In3Al3Se2S4 [P1, No. 1]
functional: PET-OMAD-S (machine-learned potential)
GH: 24.12 GPa
polycrystalline Young's modulus (Hill): 58.77 GPa
VRH Poisson's ratio: 0.218
polycrystalline P-wave velocity: 3.766 km/s
polycrystalline shear wave velocity: 2.262 km/s
elastic-constant Debye temperature TD: 270.5 K

Pt4Ti3Mg [R-3m, No. 166]
functional: EAM (force field)
remark: without LO-TO splitting
top zone-centre optical mode: 327 cm⁻¹